Q: What does r2SCAN+rVV10 give for Au1 Co1 In1 Pd1 (space group F-43m) (at 4 GPa)?
A: The computed energy band gap is 0.0 eV.

Task: estimate the SevenNet-l3i5 (machine-learned potential) result for Nb1 O4 V1 (space group Cmmm) ((010) in-plane biaxial strain of +1%).
Answer: E_strain 3.830 meV/atom and average in-plane stress (tensile positive) 5.198 GPa